1. ordered Ge2BiTa0.5Nb0.5O6 (P1): SevenNet-0 (machine-learned potential) (remark: doubtful: it includes the strain energy of another functional's geometry) energy of mixing ΔE_mix (reference states: Ge2BiNbO6 and Ge2BiTaO6, both in space group R3) 1.155 meV per atom